Li9BiSb2 (space group Immm), -0.75% biaxial strain in the (001) plane / DFT-HSE06 / distance from lithium to the furthest atom in its first coordination sphere 3.326 Å / perpendicular strain ε_⊥ along the (001) normal 0.125 %